Computed values

| Compound | Case | Functional | Remark | Em(Mo_Rh–V_Rh) along [-101] [eV] | Em(Mo_Rh–V_Rh) along [1-21] [eV] |
|---|---|---|---|---|---|
| Mo diffusion along the coincidence interface of Rh(111) with Si-terminated 3C-SiC(111) | matched at 4:3 surface cells, rotated by 30°, SiC strained by 0.7% and 0.7% | r2SCAN | this method missed its lab check; an idealized interface | 2.19 | 2.19 |